Task: estimate the r2SCAN, from the Fermi surface result for Sc3Ir2Si3 (scandium iridium silicide) (space group No. 63).
Answer: average Drude plasma frequency 2.28 eV

Q: What does r2SCAN+D4 give for Li3YBi2S6 (lithium yttrium bismuth sulfide) (space group No. 164)?
A: The ρ is 4.78 g/cm³ and the energy relative to the most stable decomposition products is 0 meV atom⁻¹.

Task: estimate the r2SCAN result for intermetallic ThNi2Zn3 (space group No. 191).
Answer: heat of formation -0.39 eV per atom

Task: estimate the r2SCAN result for intermetallic Yb2RhAg3 (space group No. 166).
Answer: net magnetic moment μ 0.00 μB per atom